* the gas-phase ion-pair formation e⁻ + Co(SiCl3)(CO)4 → Co(SiCl3)(CO)3⁻ + CO⁺ + e⁻: ωB97M-V//ωB97X-D3(BJ) (remark: not checked against measurements; the double hybrid and the other functionals disagree) thermochemical threshold energy at 0 K 12.78 eV
* electron-impact cracking of RuH(CO) gas to Ru(CO)⁺ + H + 2e⁻: CCSD(T)//ωB97X-D3(BJ) (remark: not checked against measurements) thermochemical threshold energy at 0 K 10.41 eV
* gas-phase dissociative ionization e⁻ + SiMe2(OSiH3) → SiMe2 + SiH3O⁺ (rearranged) + 2 e⁻: PBE0-D3(BJ)//ωB97X-D3(BJ) (remark: not checked against measurements) thermochemical threshold energy at 0 K 10.85 eV
* gas-phase DEA reaction SiOF + e⁻ → SiO + F⁻: r²SCAN-D4//ωB97X-D3(BJ) (remark: not checked against measurements) thermochemical threshold energy at 0 K 0.61 eV
* the gas-phase dissociative electron attachment e⁻ + GeCl3(NSi2H6) → GeCl2(NSi2H6)⁻ + Cl: r²SCAN-D4//ωB97X-D3(BJ) (remark: not checked against measurements) thermochemical threshold energy at 0 K 0.31 eV
* electron-induced dipolar dissociation of gaseous InHBr2 into Br⁻ and InHBr⁺: B2GP-PLYP-D3(BJ)//ωB97X-D3(BJ) (remark: not checked against measurements) thermochemical threshold energy at 0 K 7.39 eV
* the gas-phase dissociative electron attachment e⁻ + ZnHPh → ZnPh⁻ + H: PBE0-D3(BJ)//ωB97X-D3(BJ) (remark: not checked against measurements) thermochemical threshold energy at 0 K 2.12 eV
* dissociative attachment of a free electron to an isolated NbI molecule producing Nb and I⁻: B2GP-PLYP-D3(BJ)//ωB97X-D3(BJ) (remark: not checked against measurements) thermochemical threshold energy at 0 K 0.44 eV
* gas-phase dissociative ionization e⁻ + Ge(OMe)4 → Ge(OMe)3 + OCH3⁺ (rearranged) + 2 e⁻: r²SCAN-D4//ωB97X-D3(BJ) (remark: not checked against measurements) thermochemical threshold energy at 0 K 10.96 eV
* gas-phase DI process e⁻ + SiH3(NC4H8) → 2e⁻ + SiH3⁺ + NC4H8, ligand: pyrrolidino: ωB97M-V//ωB97X-D3(BJ) (remark: not checked against measurements) thermochemical threshold energy at 0 K 11.77 eV
* the gas-phase ion-pair formation e⁻ + MoMeCl → MoMe⁺ + Cl⁻ + e⁻: PBE0-D3(BJ)//ωB97X-D3(BJ) (remark: not checked against measurements) thermochemical threshold energy at 0 K 7.83 eV
* gas-phase reaction of Au(PF3) with a free electron to produce Au and the PF3⁻ anion: B2GP-PLYP-D3(BJ)//ωB97X-D3(BJ) (remark: not checked against measurements) thermochemical threshold energy at 0 K 1.13 eV
* gas-phase dissociative electron attachment e⁻ + SiCl(OMe)3 → SiCl(OMe)2 + OCH3⁻: B2GP-PLYP-D3(BJ)//ωB97X-D3(BJ) (remark: not checked against measurements) thermochemical threshold energy at 0 K 3.73 eV
* gas-phase dissociative electron attachment e⁻ + Fe(CO)3(CNMe) → Fe(CO)3 + CNMe⁻ (as loosely held pieces), CNMe: methyl isocyanide: r²SCAN-D4//ωB97X-D3(BJ) (remark: not checked against measurements; a ground state's spin is unsure) thermochemical threshold energy at 0 K 1.93 eV
* the gas-phase dissociative electron attachment e⁻ + ZnMe(NMe2) → Zn(NMe2)⁻ + CH3: r²SCAN-D4//ωB97X-D3(BJ) (remark: not checked against measurements) thermochemical threshold energy at 0 K 1.66 eV
* the gas-phase dissociative electron attachment e⁻ + TiI4 → TiI3⁻ + I: B2GP-PLYP-D3(BJ)//ωB97X-D3(BJ) (remark: not checked against measurements) thermochemical threshold energy at 0 K 0.65 eV
* gas-phase dissociative electron attachment e⁻ + Ti(NMe2)3 → Ti(NMe2)2⁻ + NMe2: B2GP-PLYP-D3(BJ)//ωB97X-D3(BJ) (remark: not checked against measurements; spin-contaminated) thermochemical threshold energy at 0 K 3.49 eV
* the gas-phase ion-pair formation e⁻ + As(SiH3)3 → As(SiH3)2⁻ + SiH3⁺ + e⁻: PBE0-D3(BJ)//ωB97X-D3(BJ) (remark: not checked against measurements) thermochemical threshold energy at 0 K 8.93 eV
* electron-impact cracking of RhCl4 gas to RhCl3⁺ + Cl + 2e⁻: r²SCAN-D4//ωB97X-D3(BJ) (remark: not checked against measurements; a ground state's spin is unsure) thermochemical threshold energy at 0 K 11.81 eV
* the gas-phase ion-pair formation e⁻ + Ir(C2H4)(CO) → Ir(CO)⁻ + C2H4⁺ + e⁻: PBE0-D3(BJ)//ωB97X-D3(BJ) (remark: not checked against measurements; includes a large, rough spin-orbit shift) thermochemical threshold energy at 0 K 10.78 eV
* gas-phase DEA reaction SiBrI2 + e⁻ → SiBrI + I⁻: ωB97M-V//ωB97X-D3(BJ) (remark: not checked against measurements) thermochemical threshold energy at 0 K -1.61 eV
* gas-phase dissociative ionization e⁻ + Ru(Me-amd)2(CO) → Ru(Me-amd)(CO) + Me-amd⁺ (rearranged) + 2 e⁻, Me-amd: N,N'-dimethylacetamidinato: r²SCAN-D4//ωB97X-D3(BJ) (remark: not checked against measurements) thermochemical threshold energy at 0 K 11.82 eV
* gas-phase dissociative ionization e⁻ + TaEtCl2 → TaEtCl⁺ (rearranged) + Cl + 2 e⁻: CCSD(T)//ωB97X-D3(BJ) (remark: not checked against measurements; a ground state's spin is unsure) thermochemical threshold energy at 0 K 11.72 eV
* gas-phase electron-impact dissociative ionization LuBr + e⁻ → Lu⁺ + Br + 2e⁻: PBE0-D3(BJ)//ωB97X-D3(BJ) (remark: not checked against measurements; includes a large, rough spin-orbit shift) thermochemical threshold energy at 0 K 10.38 eV